Simulation summary

At the PBEsol level, orthorhombic Au<sub>2</sub>O<sub>3</sub> (Fdd2) shows a calculated electronic band gap of 0.80 eV.
At the PBE level, tetragonal Na<sub>2</sub>Li<sub>4</sub>MnCl<sub>8</sub> (I4/mmm) (remark: doubtful) shows a reciprocal of the direction-averaged inverse hole effective mass of 2.961 m_e.